Simulation summary

With r²SCAN, we obtain for Ge at the bcc Mo Σ9 (114)[1-10] symmetric tilt GB (substituting for Mo 1.3 Å from the boundary plane, one solute atom per 0.84 nm²) (remark: this method missed its lab check) a ΔE_seg (bulk Mo substitutional reference, negative = exothermic segregation) of -0.62 eV.